DFT results

crystal & space group & system & functional & result \\
\hline
Ta$_{3}$Mo$_{5}$ & Immm, #71 & - & r²SCAN with the coupling to phonons & Sommerfeld constant γ from r2SCAN 9.92 mJ/(mol K²) \\
ZrNi$_{2}$Zn$_{3}$ & P6/mmm, #191 & - & r²SCAN+rVV10 & net spin moment 0.00 μB/atom \\
alpha-titanium aluminum carbide 312 & - & (20-21) slab & r2SCAN & γ$_{surf}$ 2.26 J m⁻² \\
Cs2Ga6Ge3Te14 & P-3m1 & - & HSE06 & computed minimum direct band gap 1.24 eV \\
RbPb$_{2}$Sn$_{2}$ & I4/mmm, #139 & (105) slab & r²SCAN+rVV10 & γ$_{surf}$ 0.38 J m⁻² \\
Ti$_{2}$ZnN MAX phase & - & - & r²SCAN with the coupling to phonons & Sommerfeld constant γ from r2SCAN 6.34 mJ/(mol K²) \\
trigonal BaSi2 & P-3m1 & - & PBEsol & ω$_{log}$ 19.9 meV; London magnetic penetration depth of the defect-free crystal 58 nm; coherence length ξ of the defect-free superconductor 1798 nm; λ × mean-squared phonon energy 263 meV² \\
Y$_{5}$AsS$_{4}$ & I4/m, #87 & - & r2SCAN & net spin moment 0.00 μB/atom \\
Hf3Ga2 & P4/mbm & - & PBEsol & net spin moment 0.00 μB/atom \\
Li(C2H3N)(BF4) & P21/c & - & DD-r²SCANH & DD-r2SCANH minimum direct gap minus fundamental gap 0.02 eV \\
Gd$_{2}$Ti$_{2}$O$_{5}$Te$_{2}$ & I4/mmm, #139 & - & r²SCAN+rVV10 & Λ$_{50}$ at 300 K (phonon BTE, r2SCAN) 30.7 nm; four-phonon scattering fraction for heat-carrying modes at 300 K from the Boltzmann transport equation with r2SCAN 6.0 % \\
Mg$_{3}$WN$_{4}$ & Pmn2$_{1}$, #31 & - & r2SCAN & aa component of the lattice thermal conductivity tensor at 300 K (BTE with r2SCAN force constants) 38.73 W/m-K; component of the lattice thermal conductivity tensor along b at 300 K (DFT-r2SCAN, BTE) 31.68 W/m-K; κ$_{ph}$ ∥ c (300 K, BTE, r2SCAN) 41.81 W/m-K; Λ$_{50}$ at 300 K (phonon BTE, r2SCAN) 207.2 nm; average LTC at 300 K excluding isotope scattering, from r2SCAN Boltzmann transport calculations 38.80 W/m-K; four-phonon scattering fraction for heat-carrying modes at 300 K from the Boltzmann transport equation with r2SCAN 2.0 % \\